Computed values

Formula; System; Method; Remark; Average ICOHP of the Br-Pt bonds for added Br coordinated to 2 Pt [eV]; Mean Br-Pt bond order (ICOBI) for added Br bonded to 2 Pt
initially bare Pt(111), after adsorbing 11.2 Br per nm²; 0.80 nm² cell; r²SCAN+rVV10; "a rebuilt layer, which a real surface needn't reach; from a provisional projection; r2SCAN+rVV10's magnetism here may be an artefact"; -2.05; 0.34